Computed values

[optB88-vdW//rev-vdW-DF2] the reaction CCHCHC(C)CHC* → CCHCHCCHC* + C* on Rh(111) (remark: not checked against measurements): ΔE_rxn (species adsorbed separately) = 0.27 eV
[RPBE//r2SCAN+rVV10] TiN(111), with a full layer of NH in the places of the next N, reaction N-H* + MoO2Cl2 → N-MoO2Cl* + HCl (first ligand exchange), 0.93 nm² cell (remark: not checked against measurements): reaction energy at the most stable site found, from separated reactants to separated products = -0.10 eV